| Formula | Case | Method | Remark | Result |
|---|---|---|---|---|
| subsurface interstitial O under the Si-terminated IrSi(011) surface | axes b < a < c, 1.3 O atoms/nm², most stable site up to 2.15 Å deep | BEEF-vdW on rescaled rev-vdW-DF2 geometries | the same calculation in rev-vdW-DF2 missed its lab check on pure metals | O absorption energy relative to H2O(g) − H2(g) (negative if exothermic) 2.06 eV; energy relative to adsorbed O 1.97 eV |
| atomic oxygen incorporated interstitially in tetragonal MoSi2 just below its Si-terminated (112) facet | O: 1.2 at./nm², strongest-binding site ≤ 2.15 Å deep | r2SCAN+rVV10 on rescaled rev-vdW-DF2 geometries | the same calculation in rev-vdW-DF2 missed its lab check on pure metals | O absorption energy relative to H2O(g) − H2(g) (negative if exothermic) 1.90 eV; energy relative to adsorbed O 2.90 eV |
| atomic nitrogen occupying a subsurface interstice of aluminum/scandium-terminated Al3Sc(111) | N in its lowest-energy position at 2.15–4.3 Å depth, 1.1 atoms nm⁻² | rev-vdW-DF2 | this method missed its lab check on pure metals | E_abs = E(host + N) − E(host) − [E(NH3, gas) − 3/2 E(H2, gas)] -0.27 eV; energy relative to adsorbed N 0.17 eV |
| subsurface interstitial B under the Rh(111) surface | 1.8 B atoms/nm², most stable site 2.15 to 4.3 Å deep | rev-vdW-DF2 | this method missed its lab check on pure metals | E_abs = E(host + B) − E(host) − [E(BH3, gas) − 3/2 E(H2, gas)] -1.18 eV; energy relative to adsorbed B 0.13 eV |